{"formula": "amorphous InGaZnO4 of low density (5.53 g/cm³)", "case": "Zn atom (bonded to 4 O; 3.52 Å from the defect) at an O vacancy holding one H (charge +1; as H on metal; the missing O was bonded to 1 In and 2 Ga; nearest metals Ga at 1.7 Å, In at 2.2 Å, Ga at 2.5 Å, Zn at 3.0 Å and Ga at 3.5 Å)", "xc": "LAK on r²SCAN geometries", "remark": "such values missed their lab check; a learned potential made the glass", "⁶⁷Zn C_Q [MHz]": -15.1}
{"formula": "a-In–Ga–Zn–O with cation ratio In:Ga:Zn = 2:1:2", "case": "Zn atom (bonded to 5 O; to 4 O without the defect; 2.68 Å from the defect) at interstitial H (charge +1; as a hydroxyl; nearest metals Ga at 2.3 Å, Ga at 2.5 Å, Zn at 2.7 Å, Ga at 3.3 Å and In at 3.3 Å)", "xc": "r2SCAN meta-GGA", "remark": "such values missed their lab check; a learned potential made the glass; includes a lasting rearrangement of the glass", "⁶⁷Zn C_Q [MHz]": -14.0, "asymmetry parameter η of the electric field gradient tensor": 0.64}
{"formula": "amorphous InZnO_x (In/Zn = 1/5)", "case": "Zn atom (bonded to 4 O at 1.94 to 2.06 Å) (the higher in coupling of 2 such), defect-free, melt-quenched sample 2", "xc": "r²SCAN with semicore states", "remark": "such values missed their lab check; a learned potential made the glass", "⁶⁷Zn C_Q [MHz]": 20.8}
{"formula": "amorphous In-Ga-Zn oxide (In:Ga:Zn = 1:3:2)", "case": "Zn atom (bonded to 4 O; 2.52 Å from the defect) at interstitial H (charge -1; as H on metal; nearest metals Ga at 1.5 Å, Zn at 2.5 Å, In at 2.5 Å, Ga at 3.0 Å and Zn at 3.4 Å)", "xc": "r2SCAN meta-GGA", "remark": "such values missed their lab check; a learned potential made the glass; usually not the lowest form at this charge", "⁶⁷Zn C_Q [MHz]": -9.4, "asymmetry parameter η of the electric field gradient tensor": 0.50}